Simulation summary

According to HSE12s, W$_3$MoRu$_2$ in P4/mmm has a computed band gap of 0.0 eV.

According to r2SCAN, D022 niobium trialuminide (-1.5% uniaxial strain along [100]) has a volume of 16 Å³/atom.

According to optB88-vdW, TiW$_5$Si$_4$ in P4/mmm has a density of states within about 0.2 eV of the Fermi level of 0.783 states/eV per atom.

At the r2SCAN level, Na$_2$CuRhCl$_6$ in R3 shows an electron effective mass of 1.95 m_e.